PdNb2Li [No. 129], spin-orbit: if heavy by isotropic Eliashberg theory in r²SCAN → superconducting temperature by isotropic Eliashberg theory in r2SCAN, with any correction for spin-orbit coupling 4.2 K
Ge2Te3 [R-3m], spin-orbit: if heavy by Eliashberg theory (on r²SCAN's linear response, with PBEsol's spin-orbit correction) → superconducting temperature by isotropic Eliashberg theory in r2SCAN, with any correction for spin-orbit coupling 5.2 K, superconducting temperature by anisotropic Eliashberg theory in r2SCAN, with any correction for spin-orbit coupling 5.4 K, electron-phonon coupling λ 1.04, logarithmic mean energy of the phonons that couple 7.2 meV, Sommerfeld coefficient γ in r2SCAN, with any correction for spin-orbit coupling 14.64 mJ/(mol K²), London penetration depth without defects in r2SCAN, with any correction for spin-orbit coupling 72 nm
Sc3MgZr4VTc15 [P3m1], spin-orbit: if heavy by isotropic Eliashberg theory in r²SCAN → superconducting temperature by isotropic Eliashberg theory in r2SCAN, with any correction for spin-orbit coupling 9.3 K
Mg6B2N [No. 187], spin-orbit: if heavy by isotropic Eliashberg theory in r²SCAN → superconducting temperature by isotropic Eliashberg theory in r2SCAN, with any correction for spin-orbit coupling 5.7 K
TiNb3 [Immm], spin-orbit: if heavy by isotropic Eliashberg theory in r²SCAN → superconducting temperature by isotropic Eliashberg theory in r2SCAN, with any correction for spin-orbit coupling 18.9 K
MgAl [Pmma], spin-orbit: if heavy by isotropic Eliashberg theory in r²SCAN → superconducting temperature by isotropic Eliashberg theory in r2SCAN, with any correction for spin-orbit coupling 0.5 K
Mg2TiN2 [P-3m1], spin-orbit: if heavy by isotropic Eliashberg theory in r²SCAN → superconducting temperature by isotropic Eliashberg theory in r2SCAN, with any correction for spin-orbit coupling 0.3 K
Bi2Sc2ThLaSb2 [No. 166], spin-orbit: if heavy by Eliashberg theory (on r²SCAN's linear response, with PBEsol's spin-orbit correction) → superconducting temperature by isotropic Eliashberg theory in r2SCAN, with any correction for spin-orbit coupling 0.0 K, superconducting temperature by anisotropic Eliashberg theory in r2SCAN, with any correction for spin-orbit coupling 0.0 K, electron-phonon coupling λ in r2SCAN, with any correction for spin-orbit coupling 0.21, logarithmic mean energy of the phonons that couple in r2SCAN, with any correction for spin-orbit coupling 11.6 meV, Sommerfeld coefficient γ in r2SCAN, with any correction for spin-orbit coupling 7.97 mJ/(mol K²), product of λ and the phonons' mean square energy 45 meV²
Pd3YS4 [No. 223], spin-orbit: if heavy by isotropic Eliashberg theory in r²SCAN → superconducting temperature by isotropic Eliashberg theory in r2SCAN, with any correction for spin-orbit coupling 1.9 K
CdI2-type titanium(IV) telluride, spin-orbit: if heavy by Eliashberg theory (on r²SCAN's linear response, with PBEsol's spin-orbit correction) → superconducting temperature by isotropic Eliashberg theory in r2SCAN, with any correction for spin-orbit coupling 0.0 K, superconducting temperature by anisotropic Eliashberg theory in r2SCAN, with any correction for spin-orbit coupling 0.0 K, electron-phonon coupling λ in r2SCAN, with any correction for spin-orbit coupling 0.30, logarithmic mean energy of the phonons that couple in r2SCAN, with any correction for spin-orbit coupling 14.0 meV, Sommerfeld coefficient γ in r2SCAN, with any correction for spin-orbit coupling 3.68 mJ/(mol K²), product of λ and the phonons' mean square energy in r2SCAN, with any correction for spin-orbit coupling 79 meV²
NbPo3 [Cmcm], spin-orbit: if heavy by Eliashberg theory (on r²SCAN's linear response, with PBEsol's spin-orbit correction) → superconducting temperature by isotropic Eliashberg theory in r2SCAN, with any correction for spin-orbit coupling 0.7 K, superconducting temperature by anisotropic Eliashberg theory in r2SCAN, with any correction for spin-orbit coupling 0.8 K, electron-phonon coupling λ in r2SCAN, with any correction for spin-orbit coupling 0.50, logarithmic mean energy of the phonons that couple in r2SCAN, with any correction for spin-orbit coupling 10.0 meV, Sommerfeld coefficient γ in r2SCAN, with any correction for spin-orbit coupling 8.70 mJ/(mol K²), London penetration depth without defects in r2SCAN, with any correction for spin-orbit coupling 112 nm
Li2BC11 [No. 25], spin-orbit: if heavy by isotropic Eliashberg theory in r²SCAN → superconducting temperature by isotropic Eliashberg theory in r2SCAN, with any correction for spin-orbit coupling 0.0 K